DFT results

sodium titanium pyrophosphate (#14) was studied in r²SCAN+U shifted to the HSE06 gap, where its refractive index at 589 nm (at 3° from a) equals 1.66, its refractive index at 589 nm (along b) equals 1.69 and its refractive index at 589 nm (nearly perpendicular to the ab plane) equals 1.69.

CaCr3O(PO4)3 (#11) was studied in r²SCAN+U shifted to the HSE06 gap, where its refractive index at 589 nm (at 5° from c) equals 1.79, its refractive index at 589 nm (along b) equals 1.82 and its refractive index at 589 nm (nearly perpendicular to the bc plane) equals 1.83.